First-principles data

HISS predicts that interstitial H near the interface of amorphous Al2O3 on amorphous InGa3Zn2O8 (1.4 Å into the amorphous InGa3Zn2O8 from interface 2, bonded to 1 O at charge +1, bonded to 2 Ga at charge -1) (remark: one site in one model; shallow levels aren't counted) has a stable charge across the gap of amorphous InGa3Zn2O8 of 1 e.
TASK gives an O vacancy near the interface of amorphous HfO2 on amorphous InGa3Zn2O8 (0.1 Å into the amorphous HfO2 from interface 2, at a site bonded to 2 Hf + 1 In + 1 Zn) (remark: one site in one model; shallow levels aren't counted; the defect moves or rebonds away from this site; a lower structure may be missing) a stable charge across the gap of amorphous InGa3Zn2O8 of 2 e.